DFT results

| Crystal | System | Theory | Remark | Segregation energy referenced to the identical defect in bulk Al3Sc (negative values favor segregation) [eV] |
|---|---|---|---|---|
| diffusion of the Sc self-interstitial along the Σ3 (112)[1-10] symmetric tilt grain boundary in L12 Al3Sc | - | RPBE | not checked against measurements; the defect's lowest form includes an antisite, and might come apart | -3.01 |
| diffusion of the Al self-interstitial along the coincidence interface of Al3Sc(111) with Ru(0001) | matched at 3:13 surface cells, rotated by 16.1°, Ru strained by 2.7% and 2.7% | RPBE | the same calculation in r2SCAN missed its lab check; an idealized interface; may depend on the cell's width; metastable, as the host can rebuild around the defect | -1.48 |